DFT results

Formula  Space group  Method  Lattice constant a [Å]  Lattice constant b [Å]  Lattice constant c [Å]
ordered Ta1.5Nb1.5Ga2  Amm2  DFT-PBE  3.515  9.798  9.788